DFT results

Substitutional silver in diamond (C) (neutral, 3 unpaired electrons) was studied in DFT (r2SCAN), where its Ag off-site displacement Δr equals 0.00 Å. Potassium in an interstitial position in α-Al2O3 was studied in hybrid DFT (HSE06) (remark: a lower state may be missing; the carriers may be the host's own; the host's gap may be too narrow; this method missed its lab check), where its (+/0) CTL above the VBM equals 7.35 eV and its (+/0) CTL below the CBM equals 0.76 eV. Hydrogen in an interstitial position in ZnSe was studied in hybrid DFT (HSE06) (remark: the host's gap may be too narrow), where its (+/-) CTL above the VBM equals 1.72 eV and its (+/-) CTL below the CBM equals 0.70 eV. Within transition-state theory on rev-vdW-DF2//r2SCAN+rVV10, butanethiol adsorbed on methylated amorphous SiO2 (a model of SiOCH), with 2.8 Si-CH3 and 1.4 OH per nm² (1.45 nm² cell) (remark: not checked against measurements; one patch of a glass that a learned potential made; the slab may have a lower form) is found to have an Arrhenius activation energy for molecular desorption (250 °C) of 0.63 eV, a decadic logarithm of the molecular desorption rate constant in s⁻¹ at 150 °C of 9.4, a decadic logarithm of the molecular desorption rate constant in s⁻¹ at 250 °C of 10.8, a decadic logarithm of the molecular desorption rate constant in s⁻¹ at 350 °C of 11.8 and a decadic logarithm of the molecular desorption rate constant in s⁻¹ at 450 °C of 12.5.